1. Au1 C2 Hf4 Si1 (Amm2, orthorhombic): DFT-r2SCAN DOS within ~0.4 eV of EF 0.425 states/eV per atom
2. F1 Ga1 S1 (Pnnm, orthorhombic): HISS theoretical minimum direct band gap 5.241 eV, mh* (harmonic average over directions) 1.382 m₀
3. Cl4 K1 O1 Os1, 2D form: mBEEF DOS within ~0.4 eV of EF 0.489 states/eV per atom, spin polarisation in the vicinity of the Fermi level -38.01 %, max. atomic spin moment ms 0.437 μ_B
4. La2 Mn1 Pt4 Si3 (P4̄m2, tetragonal): DFT-PBEsol (remark: not the ground state) lattice constant a 4.258 angstrom, length of lattice vector c 9.974 angstrom
5. Hg4 Mg1 S1 Te4 (Imm2, orthorhombic), neutral S-on-Te antisite defect (site 1 of 4), 50-site supercell: DFT-HSE06 theoretical widest band gap in the vicinity of the Fermi level 0.263 eV, theoretical occupied-unoccupied gap 0.263 eV
6. Heusler HfPd2Sn (Fm-3m), (110) surface, 11.5 Å film: OFR2 WF 4.28 eV
7. Au1 Ca4 N2 Sn1(010) (Amm2, orthorhombic), 5.2 Å thin film: DFT-r2SCAN DOS within ~0.2 eV of EF 0.326 states/eV per atom
8. B2 F2 O3 Pb1 (P31m, trigonal): r²SCAN+rVV10 theoretical minimum direct band gap 6.097 eV
9. potassium cyanide (KCN) (Pmmn, orthorhombic), (001) surface plane, 10.5 Å thin film: r²SCAN+rVV10 (remark: doubtful: it includes the strain energy of another functional's geometry) surface formation energy 0.36 J m⁻²
10. Cu3 Fe1 O6 (Cmmm, orthorhombic), F on the O site (4-fold site), 1 out of 18: r²SCAN+rVV10 (remark: not the ground state; doubtful: the cell isn't fully relaxed) DOS within ~0.4 eV of EF 0.288 states/eV per atom, spin polarisation in the vicinity of the Fermi level -43.14 %, net spin magnetic moment per cell 20 μ_B, max. atomic spin moment ms 3.966 μ_B
11. Co1 Mn1 Rh1 Zn1 (F4̄3m, cubic): PET-OMat-S (machine-learned potential) (remark: without LO-TO splitting) ω_max(Γ) 236 cm^-1
12. Ca2RuCuO6 (R3): DFT-r2SCAN (remark: doubtful) max. atomic spin moment ms 1.688 μ_B
13. Ir1 La2(101̄0) (P3̄m1, trigonal), 7.3 Å thin film: r²SCAN+SOC surface formation energy 0.91 J m⁻²
14. Cd1 Mg2 O4 Zn1(112̄0) (P3m1, trigonal), 8.3 Å thin film: DFT-HSE06 theoretical bandgap energy 2.90 eV
15. WMo9 (P4/mmm): HSE12 theoretical bandgap energy 0.00 eV
16. Al1 In1 S1 Se1 (Cm, monoclinic): DFT-r2SCAN (remark: doubtful: the cell and its end members may not have kept one structure) mixing energy relative to InAlS₂ and InAlSe₂ in the C2/m structure 4.222 meV/atom
17. NiPbF6 (R-3): DFT-r2SCAN net magnetization 0.25 μ_B/atom
18. B1 Co2 Ge1 Y1, (100)-oriented film, ~7 Å thick, indexed on the ordered crystal's axes: optPBE-vdW DOS within ~0.2 eV of EF 0.503 states/eV per atom
19. S4 Ti5 (I4/m, tetragonal), N on the S site, 1 out of 12: DFT-HSE06 DOS within ~0.4 eV of EF 0.469 states/eV per atom
20. LiCaAs, (001) film, about 8 Å thick: DFT-HSE06 electron affinity 1.69 eV
21. Na2TiTeO6 (R3), neutral Ti vacancy, 40-atom cell: MS-PBEl net spin magnetic moment per cell 4 μ_B, max. atomic spin moment ms 0.606 μ_B
22. Co1 Mo2 Ni1 (P4/mmm, tetragonal), neutral Co-on-Mo antisite defect, 32-atom supercell, referenced to the pure elements: DFT-r2SCAN formation energy E_f 0.34 eV
23. C2 Mg1 O6 Sn1 (R3̄, rhombohedral), neutral C monovacancy, 40-site supercell: DFT-HSE06 average outward movement of the atoms coordinating the defect site 0.355 angstrom, maximum host-atom displacement 0.942 angstrom
24. La2 O1 S2, (010)-oriented film, ~8 Å thick, indexed on the ordered crystal's axes: HISS theoretical bandgap energy 3.32 eV
25. Ge1 Se3 Sn2 Te1 (Cm, monoclinic): AM05 (remark: doubtful: it includes the strain energy of another functional's geometry) mixing energy relative to Sn₂GeTe₄ and Sn₂GeSe₄ in the C2/m structure 10.94 meV/atom
26. Pd6 W1 Zn1 (P4/mmm, tetragonal), neutral Pd-on-W antisite defect, 32-atom supercell, referenced to the pure elements: DFT-PBEsol formation energy E_f 0.23 eV
27. Ca1 Mg1 P2 Se6 (R3, rhombohedral), 2D form, thickness of 4 layers: vdW-DF-cx electron affinity 3.84 eV
28. Mo5 Nb6 Pt1(001) (Immm, orthorhombic), 13.5 Å thin film: DFT-PBEsol DOS within ~0.2 eV of EF 0.807 states/eV per atom
29. Mg5 Y1(101̄0) (R32, rhombohedral), 9.6 Å thin film: DFT-HSE06 WF 3.26 eV
30. CaRuSn (P4/nmm), (100) surface, 6.8 Å film: BLYP DOS within ~0.2 eV of EF 0.751 states/eV per atom
31. Cs3 I5 Mn1 (I4/mcm, tetragonal), neutral Cs monovacancy (11-fold site), 36-site supercell: HISS theoretical widest band gap in the vicinity of the Fermi level 4.718 eV, net spin magnetic moment per cell 19 μ_B, max. atomic spin moment ms 4.633 μ_B
32. Ba3 Mg2 (P4/mmm, tetragonal): PET-OMAD-S (machine-learned potential) formation energy per atom -0.03 eV atom⁻¹